Task: estimate the r²SCAN result for Sr4Ru3O10 (Cmce).
Answer: ⟨V_Bader⟩(Sr) 15.9 Å³, ⟨V_Bader⟩(Ru) 10.3 Å³ and ⟨V_Bader⟩(O) 12.3 Å³

Task: estimate the r²SCAN+U+rVV10 result for TlBiMn2Cl8 (P-1).
Answer: computed bandgap 3.34 eV

Task: estimate the r²SCAN+rVV10 result for C16H12ClN3S (P-1).
Answer: ⟨V_Bader⟩(C) 10.0 Å³, ⟨V_Bader⟩(H) 6.4 Å³, ⟨V_Bader⟩(N) 15.5 Å³, ⟨V_Bader⟩(S) 22.7 Å³ and ⟨V_Bader⟩(Cl) 31.9 Å³

Task: estimate the r²SCAN result for BiTiSbO6 (P-31c).
Answer: electron effective mass in the ab plane 0.59 mₑ and m_e* along c 1.5 mₑ

Task: estimate the r²SCAN result for Ca3ZnN (Pm-3m).
Answer: V/N 23.1 A^3/atom

Task: estimate the r²SCAN result for gugiaite (Ca2BeSi2O7).
Answer: bulk-to-shear modulus ratio 1.77, v_l 8.14 km s⁻¹, transverse sound velocity 4.62 km s⁻¹, v_m 5.14 km s⁻¹, Debye temperature T_D 680 K and minimum lattice thermal conductivity 1.9 W m-1 K-1

Task: estimate the r²SCAN result for La2Pt4AlSn3 (P-4m2).
Answer: optical reflectivity R at 450 nm 39 %, optical reflectivity R at 550 nm 47 %, optical reflectivity R at 633 nm 45 % and optical reflectivity R at 650 nm 47 %

Q: What does r²SCAN+rVV10 give for EuPb2Bi (P4/mmm)?
A: The ⟨V_Bader⟩(Eu) is 21.5 Å³, the ⟨V_Bader⟩(Pb) is 31.4 Å³ and the ⟨V_Bader⟩(Bi) is 35.1 Å³.